r2SCAN+rVV10 run on R-3m CuCrO2(1-102) on P4/nmm PbBrF(001) finished: work per unit area to separate the interface into two free surfaces = 0.41 J/m^2, minimum interfacial distance = 2.88 Å, interfacial dipole = 0.39 eV
r2SCAN+rVV10 run on Ru (0001)/sinoite-type Si2N2O (010) interface (remark: this method failed its lab check) finished: reversible work per unit area to separate the interface into two free surfaces = 2.61 J/m^2, work of adhesion (capped at twice the metal surface energy) = 2.61 J/m^2, Young contact angle θY = 101 degrees
r2SCAN+rVV10 with HSE06 band edges run on columbite MgNb2O6 (100)/orthorhombic Ca2SiO4 (010) heterojunction finished: barrier height for holes going from the film to the substrate = -0.21 eV, barrier height for electrons going from the substrate to the film = -0.96 eV
r2SCAN+rVV10 run on R3m GeTe(11-20) on I41/amd HfSiO4(100) finished: work per unit area to separate the interface into two free surfaces = 0.70 J/m^2, minimum interfacial distance = 2.05 Å, interfacial dipole = 0.13 eV
r2SCAN+rVV10 with HSE06 band edges run on rhombohedral Sb (01-15) deposited on monoclinic V2O5 (001) (remark: this method failed a lab check: a barrier's change between two metals on one substrate) finished: electron barrier height = 0.36 eV, hole barrier height = 2.47 eV
r2SCAN+rVV10 with HSE06 band edges run on orthorhombic PtSi (011) deposited on trigonal CaMg2Sb2 (10-11) (remark: this method failed a lab check: a barrier's change between two metals on one substrate) finished: electron barrier height = 0.66 eV, hole barrier height = 0.52 eV
DFT-r2SCAN run on crystalline Au3Ta on amorphous HfO2 with 2 O/nm² between them (remark: a learned potential made the glass; this method failed its lab check) finished: effective gate work function φm,eff = 4.750 eV
r2SCAN+rVV10 run on I-4 Ni3P(100) on C2/c Li3TaO4(001) finished: minimum interfacial distance = 1.89 Å, interfacial dipole = 0.98 eV
HSE06 + SOC run on CdS/MgS on ZnSe(001) finished: barrier height for electrons going from the first layer to the second layer = 1.495 eV, barrier height for holes going from the first layer to the second layer = 1.003 eV, computed Eg(first layer) = 2.041 eV, computed Eg(second layer) = 4.539 eV
DFT-r2SCAN run on crystalline TaWN2 on top of Al2O3 (remark: a learned potential made the glass) finished: Φm of the separated electrode = 5.033 eV, unrelaxed W_sep = 1.254 J/m^2
DFT-r2SCAN run on GaN (000-1) contacted by Pt2Ge finished: γ_int = 1.28 J/m^2
DFT-r2SCAN run on CdTe (110) contacted by ScPt3 finished: γ_int = 0.88 J/m^2